Calculated properties

formula; space group; method; remark; result
AuSbO2; P21/m, monoclinic; HSE; doubtful: it relaxed to a cell whose proportions differ from the given one's by over 8%; E_form -0.68 eV/atom
SrTiF6; R-3m; HSE; -; computed minimum direct band gap 6.708 eV